Computed values

| compound | symmetry | system | functional | result |
|---|---|---|---|---|
| Ba2 O6 Sn1 Ti1 | Fm-3m | - | GGA-PBEsol | lowest optical phonon frequency at Γ (imaginary shown as negative) 120.6 1/cm; mean electronic dielectric constant ε∞ 5.312; static refractive index n(0) averaged over directions 2.305; optical birefringence (extraordinary minus ordinary) 0.000 |
| Si5 Sn1 | Imm2 | at 0.5 GPa | GGA-PBEsol | lowest optical phonon frequency at Γ (imaginary shown as negative) 82.74 1/cm |
| Ge1 Mg1 N2 | R3m | - | GGA-PBE | lowest optical phonon frequency at Γ (imaginary shown as negative) 153.0 1/cm |
| tetragonal LaOF | P4/nmm | -1.2% uniaxial strain along [110] | GGA-PBEsol | lowest optical phonon frequency at Γ (imaginary shown as negative) 124.3 1/cm; mean electronic dielectric constant ε∞ 3.648; static refractive index n(0) averaged over directions 1.910 |
| Cu2AlSe2 | I4/mmm | on the lattice of Cu2TlSe2 | GGA-PBEsol | lowest optical phonon frequency at Γ (imaginary shown as negative) -90.96 1/cm |
| As1 Br1 Na1 Y1 | P4/mmm | biaxially strained by -2% in the (001) plane | GGA-PBEsol | lowest optical phonon frequency at Γ (imaginary shown as negative) 62.82 1/cm |
| Ag1 Cl2 K1 | P-3m1 | - | GGA-PBEsol | lowest optical phonon frequency at Γ (imaginary shown as negative) 67.44 1/cm |
| Al1 B1 N1 P1 | P3m1 | -3% (0001) biaxial strain, out-of-plane dimension fixed | GGA-PBEsol | lowest optical phonon frequency at Γ (imaginary shown as negative) 176.0 1/cm; mean electronic dielectric constant ε∞ 7.559; static refractive index n(0) averaged over directions 2.749 |